Computed values

aqueous cleavage of the Si-N bond of Si(NH2)3-NHSiH3 (a cluster model of silicon nitride) by acetic acid, associative pathway, 3 additional explicit waters, etchant concentration 1 mol/L
functional: ωB97M-V/SMD//B3LYP-D4
remark: this method missed its lab check
reactant complex (RC) electronic energy relative to infinitely separated reactants: -52.0 kJ mol⁻¹
electronic energy of TS1 (Si–O bond formation and H transfer) relative to the separated reactants: -27.3 kJ mol⁻¹
electronic energy of adduct IM1 with respect to the separated reactants: -81.5 kJ mol⁻¹
Eel(TS2, 2 H transfers) − Eel(separated reactants): -49.7 kJ mol⁻¹
electronic energy of the addition intermediate Int2 relative to the separated-reactant asymptote: -122.3 kJ mol⁻¹
TS3 electronic energy referenced to the free reactants (Si-O bond-forming step): -70.3 kJ mol⁻¹

H3PO4-mediated Si–O bond hydrolysis in Si(OH)F2–OSi(OH)3 (SiO2 cluster model) in water, associative pathway, 3 additional explicit waters, etchant concentration 1 mol/L
functional: ωB97M-V/SMD//B3LYP-D4
remark: this method missed its lab check
reactant complex (RC) electronic energy relative to infinitely separated reactants: -65.5 kJ mol⁻¹
electronic energy of the Si–O bond-forming first transition state with respect to the separated reactants: -46.1 kJ mol⁻¹
electronic energy of adduct IM1 with respect to the separated reactants: -57.5 kJ mol⁻¹
electronic energy change from the isolated reactants to transition state 2 (hydrogen transfer): -45.4 kJ mol⁻¹
electronic energy of the addition intermediate Int2 relative to the separated-reactant asymptote: -48.4 kJ mol⁻¹
electronic energy change from the separated reactants to transition state 3 (hydrogen transfer): -30.8 kJ mol⁻¹